| crystal | space group | system | method | remark | result |
|---|---|---|---|---|---|
| alpha-quartz SiO₂ | - | Hf-N pair (HfSi–NO), charge +2, spin 1/2, about C1 symmetry, nucleus: O with 1 Si at 1.63 Å and 1 Hf at 1.91 Å, 2.74 Å from the atom with the most spin | r2SCAN on HSE06 geometries | - | ¹⁷O NQCC -2.85 MHz; net spin within the atom's Voronoi cell 0.024 electrons |
| corundum (Al₂O₃) | - | C-Mg pair (CAl–MgAl), charge +2, spin 1, about C1 symmetry, nucleus: O with 4 Al at 1.86 to 2.03 Å, 2.5 Å from the atom with the most spin | PBEsol on HSE06 geometries | the sign means little, as η is near 1 | ¹⁷O NQCC 0.83 MHz |
| monoclinic HfO₂ | - | Sn-W pair (SnHf–WHf), charge +1, spin 1/2, about C1 symmetry, nucleus: O with 1 W at 1.93 Å and 2 Hf at 2.17 Å, 1.93 Å from the atom with the most spin | r2SCAN on HSE06 geometries | the sign means little, as η is near 1 | ¹⁷O NQCC 2.51 MHz |
| HfZrO4 | Pc | Al on Zr's site next to Si on Hf's site, polar orthorhombic phase, Hf and Zr in alternate (001) planes, charge 0, spin 1/2, about C1 symmetry, nucleus: O with 1 Si at 1.79 Å, 1 Zr at 2.50 Å and 1 Hf at 2.74 Å, with the most spin | r2SCAN on HSE06 geometries | a lower, rearranged state exists | ¹⁷O NQCC -10.2 MHz; net spin within the atom's Voronoi cell 0.683 electrons |
| zircon-type HfSiO₄ | - | B-P pair (BSi–PSi), charge +1, spin 1/2, about Cs symmetry, nucleus: O with 1 B at 1.62 Å and 2 Hf at 2.32 to 2.36 Å, with the most spin | r2SCAN on HSE06 geometries | - | ¹⁷O NQCC -11.4 MHz; net spin within the atom's Voronoi cell 0.760 electrons |
| monoclinic ZrO2 | P21/c | C on O's site next to La on Zr's site, charge 0, spin 1/2, on the O site with 4 Zr at a mean 2.21 Å, about C1 symmetry, nucleus: O with 1 C at 1.39 Å and 3 Zr at 2.23 to 2.45 Å, 1.39 Å from the atom with the most spin | r2SCAN on HSE06 geometries | - | ¹⁷O NQCC -6.79 MHz; net spin within the atom's Voronoi cell 0.185 electrons |
| cubic Y2O3 | Ia-3 | Zr on Y's site next to Zr on Y's site, charge -1, spin 1/2, on the Y site with 6 O at a mean 2.28 Å and the Y site with 6 O at a mean 2.28 Å, about C1 symmetry, nucleus: O with 1 Zr at 2.17 Å and 3 Y at 2.26 to 2.31 Å, 2.17 Å from the atom with the most spin | r2SCAN on HSE06 geometries | - | ¹⁷O NQCC -1.08 MHz; net spin within the atom's Voronoi cell 0.056 electrons |
| MgO (magnesium oxide) | - | F-N pair (FO–NO), charge +1, spin 1/2, about C2 symmetry, nucleus: O with 6 Mg at 2.09 to 2.11 Å, 3.02 Å from the atom with the most spin, mean of 2 alike | PBEsol on HSE06 geometries | the sign means little, as η is near 1 | ¹⁷O NQCC 0.09 MHz |